Simulation summary

- the reaction CH3CH(CH2)CH3* → CH3C(CH2)CH3* + H* on Al-terminated θ-CuAl2(001) precovered with 2.7 (Cp) per nm², 1.83 nm² cell: harmonic transition-state theory on RPBE//rev-vdW-DF2 (remark: the layer rearranges into a higher form than its reference, and a lower one may exist) log10(k_f/s⁻¹) at 200 °C -0.9, log10(k_f/s⁻¹) at 300 °C 1.6, log10(k_f/s⁻¹) at 400 °C 3.3, log10 of the reverse rate coefficient in s⁻¹ per surface site at 300 °C, for unit coverages of the reacting species -3.2
- the reaction N2H4* → 2 NH2* on Mo(321) precovered with 6.3 Br per nm², 1.11 nm² cell: harmonic transition-state theory on r²SCAN+rVV10//rev-vdW-DF2 (remark: the same calculation in rev-vdW-DF2 missed its lab check on clean surfaces' barriers) log10(k_f/s⁻¹) at 200 °C 7.5, log10(k_f/s⁻¹) at 300 °C 8.5, log10(k_f/s⁻¹) at 400 °C 9.2, log10 of the reverse rate coefficient in s⁻¹ per surface site at 300 °C, for unit coverages of the reacting species -18.7
- reaction Rh(acac)(CO)2* → Rh(acac)(CO)* + CO* on Rh(111) precovered with 3.8 CO per nm², 1.57 nm² cell, acac: acetylacetonate: harmonic transition-state theory on optB88-vdW//rev-vdW-DF2 (remark: the same calculation in rev-vdW-DF2 missed its lab check on clean surfaces' barriers; may be too fast, as any rise to the separated fragments isn't counted) log10(k_f/s⁻¹) at 200 °C 9.7, log10(k_f/s⁻¹) at 300 °C 10.2, log10(k_f/s⁻¹) at 400 °C 10.6, log10 of the reactive uptake coefficient at 300 °C, excluding site blocking by the layer 0.0
- reaction NiCp(NO)* → Ni(cyclo[CCHCHCHCH])(NO)* + H* on Ni/Si-terminated NiSi(111) precovered with 7.8 Ni per nm², supercell area of 1.16 nm²: harmonic transition-state theory on RPBE//rev-vdW-DF2 (remark: may be too fast, as any rise to the separated fragments isn't counted) log10(k_f/s⁻¹) at 200 °C 4.5, log10(k_f/s⁻¹) at 300 °C 5.9, log10(k_f/s⁻¹) at 400 °C 6.9, log₁₀ of the surface reaction probability per collision from the gas phase at 300 °C 0.0
- the reaction Pt(CH2CHCH2)2* → Pt(CH2CHCH2)* + CH2CHCH2* on Si-terminated PtSi(011) (axes b < a < c) precovered with 3.8 CH3 per nm², 1.58 nm² cell: harmonic transition-state theory on rev-vdW-DF2 (remark: this method missed its lab check on clean surfaces' barriers; the layer rearranges into a higher form than its reference, and a lower one may exist; only an estimate, as no saddle converged; may be too fast, as any rise to the separated fragments isn't counted) log10(k_f/s⁻¹) at 200 °C 9.3, log10(k_f/s⁻¹) at 300 °C 10.0, log10(k_f/s⁻¹) at 400 °C 10.6, log10 of the reactive uptake coefficient at 300 °C, excluding site blocking by the layer 0.0
- reaction MoH2Cp2* → MoHCp2* + H* on Si-terminated tetragonal MoSi2(112) precovered with 4.8 CH3 per nm², supercell area of 1.65 nm²: harmonic transition-state theory on rev-vdW-DF2 (remark: this method missed its lab check on clean surfaces' barriers; the surface itself rearranges; the layer rearranges into a higher form than its reference, and a lower one may exist; may be too fast, as any rise to the separated fragments isn't counted) log10(k_f/s⁻¹) at 200 °C 3.5, log10(k_f/s⁻¹) at 300 °C 5.0, log10(k_f/s⁻¹) at 400 °C 6.1, log10 of the reactive uptake coefficient at 300 °C, excluding site blocking by the layer -8.8
- reaction Zr(CH3O)* → Zr* + CH3O* on Si-terminated ZrSi2(021) (axes c < a < b): harmonic transition-state theory on r²SCAN+rVV10//rev-vdW-DF2 (remark: the same calculation in rev-vdW-DF2 missed its lab check on barriers; a much lower path may exist) log10(k_f/s⁻¹) at 200 °C -7.0, log10(k_f/s⁻¹) at 300 °C -3.8, log10(k_f/s⁻¹) at 400 °C -1.5, log10 of the reverse rate coefficient in s⁻¹ per surface site at 300 °C, for unit coverages of the reacting species 0.9
- the reaction Ni(CH2CHCH2)(Cp)* → Ni(CH2CHCH)(Cp)* + H* on Al/Ni-terminated NiAl(110) precovered with 22.4 Ni per nm², 0.94 nm² cell: harmonic transition-state theory on optB88-vdW//rev-vdW-DF2 (remark: the same calculation in rev-vdW-DF2 missed its lab check on clean surfaces' barriers; the surface itself rearranges; the program warned about an electronic state; an adsorbate's ring lies on the surface, and has nearly left its metal; an adsorbed state may be short-lived; the layer rearranges into a higher form than its reference, and a lower one may exist; only an estimate, as no saddle converged; may be too fast, as any rise to the separated fragments isn't counted) log10(k_f/s⁻¹) at 200 °C 6.9, log10(k_f/s⁻¹) at 300 °C 7.9, log10(k_f/s⁻¹) at 400 °C 8.7
- the reaction Al(CH3)3* → Al(CH3)2* + CH3* on Al/Sc-terminated Al3Sc(111) precovered with 3.0 (Cp) per nm², 2.03 nm² cell: harmonic transition-state theory on optB88-vdW//rev-vdW-DF2 (remark: the same calculation in rev-vdW-DF2 missed its lab check on clean surfaces' barriers; the surface itself rearranges; may include a further rebuilding of the surface) log10(k_f/s⁻¹) at 200 °C 2.0, log10(k_f/s⁻¹) at 300 °C 3.3, log10(k_f/s⁻¹) at 400 °C 4.3, log10 of the reverse rate coefficient in s⁻¹ per surface site at 300 °C, for unit coverages of the reacting species 2.6, log10 of the reactive uptake coefficient at 300 °C, excluding site blocking by the layer -8.0
- the reaction Al(Me-amd)Cl2* → AlCl2* + Me-amd* on Al/Cu-terminated η2-CuAl(001) (axes b < c < a), Me-amd: N,N'-dimethylacetamidinate: harmonic transition-state theory on RPBE//rev-vdW-DF2 log10(k_f/s⁻¹) at 200 °C 10.5, log10(k_f/s⁻¹) at 300 °C 10.9, log10(k_f/s⁻¹) at 400 °C 11.3, log10 of the reverse rate coefficient in s⁻¹ per surface site at 300 °C, for unit coverages of the reacting species 10.3, log₁₀ of the surface reaction probability per collision from the gas phase at 300 °C -4.5
- SiH2Cl2(ads) → SiHCl2(ads) + H(ads) on NiSi2(111) (Si termination, Ni precoverage 15.6 nm⁻²), supercell area of 1.15 nm²: harmonic transition-state theory on optB88-vdW//rev-vdW-DF2 (remark: the same calculation in rev-vdW-DF2 missed its lab check on clean surfaces' barriers; an adsorbed state may be short-lived; it may split as it lands) log10(k_f/s⁻¹) at 200 °C 10.7, log10(k_f/s⁻¹) at 300 °C 11.1, log10(k_f/s⁻¹) at 400 °C 11.5
- reaction Rh(CH2CHCH2)(CO)2* → Rh(CO)2* + CH2CHCH2* on Si-terminated MnP-type RhSi(011) (axes b < a < c) precovered with 12.6 H per nm², supercell area of 1.58 nm²: harmonic transition-state theory on RPBE//rev-vdW-DF2 (remark: the layer rearranges into a higher form than its reference, and a lower one may exist; the surface itself rearranges; only an estimate, as no saddle converged; may be too fast, as any rise to the separated fragments isn't counted; the reactant is unbound in this method, so this means little) log10(k_f/s⁻¹) at 200 °C 11.2, log10(k_f/s⁻¹) at 300 °C 11.7, log10(k_f/s⁻¹) at 400 °C 12.1
- reaction Ru(dmbd)(CO)3* → Ru(CO)3* + dmbd* on Al-terminated RuAl(100) precovered with 22.3 Ru per nm², 1.61 nm² cell, dmbd: 2,3-dimethylbutadiene: harmonic transition-state theory on rev-vdW-DF2 (remark: this method missed its lab check on clean surfaces' barriers; an adsorbed state may be short-lived; it may split as it lands; the surface itself rearranges; the layer rearranges into a higher form than its reference, and a lower one may exist; the search may have missed a lower arrangement of the layer; no saddle was found on the path; may be too fast, as any rise to the separated fragments isn't counted) log10(k_f/s⁻¹) at 200 °C 12.1, log10(k_f/s⁻¹) at 300 °C 12.4, log10(k_f/s⁻¹) at 400 °C 12.5
- formation of Mo(NH3)(PF3)3* and PF3* from Mo(NH3)(PF3)4* on the Mo/N-terminated (001) facet of β-phase Mo2N: harmonic transition-state theory on r²SCAN+rVV10//rev-vdW-DF2 (remark: the same calculation in rev-vdW-DF2 missed its lab check on barriers; only an estimate, as no saddle converged) log10(k_f/s⁻¹) at 200 °C 9.4, log10(k_f/s⁻¹) at 300 °C 9.9, log10(k_f/s⁻¹) at 400 °C 10.2, log10 of the reverse rate coefficient in s⁻¹ per surface site at 300 °C, for unit coverages of the reacting species -3.2
- surface reaction SiF3I(a) → SiF2I(a) + F(a) on the Si termination of HfSi(210) (unit cell axes b < c < a): harmonic transition-state theory on rev-vdW-DF2 (remark: this method missed its lab check on barriers; only an estimate, as no saddle converged) log10(k_f/s⁻¹) at 200 °C 7.2, log10(k_f/s⁻¹) at 300 °C 8.0, log10(k_f/s⁻¹) at 400 °C 8.6, log10 of the reverse rate coefficient in s⁻¹ per surface site at 300 °C, for unit coverages of the reacting species -5.1, log₁₀ of the surface reaction probability per collision from the gas phase at 300 °C -2.4
- CH3OH* → CH2OH* + H* on Ru(0001) precovered with 1.3 cod nm⁻², 1.59 nm² cell, cod: 1,5-cyclooctadiene: harmonic transition-state theory on rev-vdW-DF2 (remark: this method missed its lab check on clean surfaces' barriers) log10(k_f/s⁻¹) at 200 °C 5.6, log10(k_f/s⁻¹) at 300 °C 6.7, log10(k_f/s⁻¹) at 400 °C 7.5, log10 of the reverse rate coefficient in s⁻¹ per surface site at 300 °C, for unit coverages of the reacting species 4.2
- SiHCl3* → SiHCl2* + Cl* step on Si-terminated CoSi2(111) at a CH2CHCH2 precoverage of 6.3 nm⁻², supercell area of 1.12 nm²: harmonic transition-state theory on optB88-vdW//rev-vdW-DF2 (remark: the same calculation in rev-vdW-DF2 missed its lab check on clean surfaces' barriers; the surface itself rearranges; the search may have missed a lower arrangement of the layer; the barrier may be too low, as DFT didn't follow the whole path) log10(k_f/s⁻¹) at 200 °C -24.4, log10(k_f/s⁻¹) at 300 °C -18.0, log10(k_f/s⁻¹) at 400 °C -13.5, log10 of the reactive uptake coefficient at 300 °C, excluding site blocking by the layer -29.1
- the reaction SiCl4* → SiCl3* + Cl* on Ru/Si-terminated CsCl-type RuSi(110) precovered with 6.2 CO per nm², 0.97 nm² cell: harmonic transition-state theory on rev-vdW-DF2 (remark: this method missed its lab check on clean surfaces' barriers; may be too fast, as any rise to the separated fragments isn't counted; DFT didn't follow the whole path) log10(k_f/s⁻¹) at 200 °C 0.0, log10(k_f/s⁻¹) at 300 °C 2.1, log10(k_f/s⁻¹) at 400 °C 3.5, log10 of the reactive uptake coefficient at 300 °C, excluding site blocking by the layer -10.2
- reaction IrCp(CO)2* → Ir(CO)2* + (Cp)* on Ir(111): harmonic transition-state theory on r²SCAN+rVV10//rev-vdW-DF2 (remark: the same calculation in rev-vdW-DF2 missed its lab check on barriers; an adsorbate's ring lies on the surface, and has nearly left its metal) log10(k_f/s⁻¹) at 200 °C 9.0, log10(k_f/s⁻¹) at 300 °C 9.7, log10(k_f/s⁻¹) at 400 °C 10.2
- reaction SiH4* + F* → SiH3* + HF* on the Si/Ti-terminated Ti5Si3(0001) surface: harmonic transition-state theory on optB88-vdW//rev-vdW-DF2 (remark: the same calculation in rev-vdW-DF2 missed its lab check on barriers; the program warned about an electronic state; a lower path, on which other bonds change too, may exist; a much lower path may exist) log10(k_f/s⁻¹) at 200 °C, per site at unit coverages -18.5, log10(k_f/s⁻¹) at 300 °C, per site at unit coverages -12.9, log10(k_f/s⁻¹) at 400 °C, per site at unit coverages -8.9, log10 of the reverse rate coefficient in s⁻¹ per surface site at 300 °C, for unit coverages of the reacting species 7.3
- the reaction WO2Cl2* → WOCl2* + O* on Si-terminated tetragonal WSi2(112) precovered with 14.5 Si per nm², 1.24 nm² cell: harmonic transition-state theory on optB88-vdW//rev-vdW-DF2 (remark: the same calculation in rev-vdW-DF2 missed its lab check on clean surfaces' barriers; the surface itself rearranges; the saddle has no imaginary mode on a rigid slab; the search may have missed a lower arrangement of the layer; the saddle is mainly another motion than the bond's breaking; may be too fast, as any rise to the separated fragments isn't counted) log10(k_f/s⁻¹) at 200 °C 1.4, log10(k_f/s⁻¹) at 300 °C 3.3, log10(k_f/s⁻¹) at 400 °C 4.6
- dissociation of adsorbed Al(CH3)3Cl into Al(CH3)3* and Cl* on Al-terminated ZrAl3(110) (D0₂₃ structure): harmonic transition-state theory on rev-vdW-DF2 (remark: this method missed its lab check on barriers) log10(k_f/s⁻¹) at 200 °C 8.4, log10(k_f/s⁻¹) at 300 °C 9.4, log10(k_f/s⁻¹) at 400 °C 10.1, log10 of the reverse rate coefficient in s⁻¹ per surface site at 300 °C, for unit coverages of the reacting species 4.4
- the reaction HCl* → Cl* + H* on Al-terminated Al3Ti(110) precovered with 11.4 Cl per nm², 1.4 nm² cell: harmonic transition-state theory on rev-vdW-DF2 (remark: this method missed its lab check on clean surfaces' barriers; the surface itself rearranges; the layer rearranges into a lower form than its reference; an adsorbed state may be short-lived; the layer has a lower arrangement that the search missed; counts from the reactant's rearranged layer; the top may be too high, as its layer is in a higher form than the reactant's; may include a further rebuilding of the surface) log10(k_f/s⁻¹) at 200 °C 6.7, log10(k_f/s⁻¹) at 300 °C 7.5, log10(k_f/s⁻¹) at 400 °C 8.0, log10 of the reverse rate coefficient in s⁻¹ per surface site at 300 °C, for unit coverages of the reacting species 3.1
- reaction Rh(PF3)* → Rh* + PF3* on Al/Rh-terminated RhAl(110) precovered with 7.9 P per nm², supercell area of 1.01 nm²: harmonic transition-state theory on r²SCAN+rVV10//rev-vdW-DF2 (remark: the same calculation in rev-vdW-DF2 missed its lab check on clean surfaces' barriers; the surface itself rearranges; the layer rearranges into a lower form than its reference; the layer has a lower arrangement that the search missed; counts from the reactant's rearranged layer; the top may be too high, as its layer is in a higher form than the reactant's; the search may have missed a lower arrangement of the layer; the barrier may be too low, as DFT didn't follow the whole path) log10(k_f/s⁻¹) at 200 °C 2.2, log10(k_f/s⁻¹) at 300 °C 4.2, log10(k_f/s⁻¹) at 400 °C 5.6
- the reaction Co(tmeda)Cl2* → Co(tmeda)Cl* + Cl* on Co/Si-terminated CoSi(100) precovered with 14.1 Si per nm², 1.56 nm² cell, tmeda: tetramethylethylenediamine: harmonic transition-state theory on RPBE//rev-vdW-DF2 (remark: the surface itself rearranges; an adsorbed state may be short-lived; may be too fast, as any rise to the separated fragments isn't counted) log10(k_f/s⁻¹) at 200 °C 13.0, log10(k_f/s⁻¹) at 300 °C 13.1, log10(k_f/s⁻¹) at 400 °C 13.1
- the reaction Al(CH3CH(CH2)CH3)(Cp)* → Al(CH3CH(CH2)CH3)* + (Cp)* on Al-terminated Ni2Al3(10-11): harmonic transition-state theory on rev-vdW-DF2 (remark: this method missed its lab check on barriers; no saddle, as the path falls straight to the products) log10(k_f/s⁻¹) at 200 °C 11.3, log10(k_f/s⁻¹) at 300 °C 11.7, log10(k_f/s⁻¹) at 400 °C 12.0, log10 of the reverse rate coefficient in s⁻¹ per surface site at 300 °C, for unit coverages of the reacting species 3.8
- Mo3Si(110) surface reaction Si2Cl6* → SiCl2SiCl3* + Cl* (Si-terminated slab, 8.9 at./nm² of preadsorbed Si), supercell area of 1.35 nm²: harmonic transition-state theory on RPBE//rev-vdW-DF2 (remark: the saddle is mainly another motion than the bond's breaking; may be too fast, as any rise to the separated fragments isn't counted; the reactant is unbound in this method, so this means little) log10(k_f/s⁻¹) at 200 °C 3.7, log10(k_f/s⁻¹) at 300 °C 5.2, log10(k_f/s⁻¹) at 400 °C 6.2
- reaction Hf(MeCp)2(NH2)* → Hf(MeCp)2* + NH2* on Hf/N-terminated HfN(100): harmonic transition-state theory on rev-vdW-DF2 (remark: this method missed its lab check on barriers) log10(k_f/s⁻¹) at 200 °C 3.5, log10(k_f/s⁻¹) at 300 °C 5.3, log10(k_f/s⁻¹) at 400 °C 6.6, log10 of the reverse rate coefficient in s⁻¹ per surface site at 300 °C, for unit coverages of the reacting species 8.8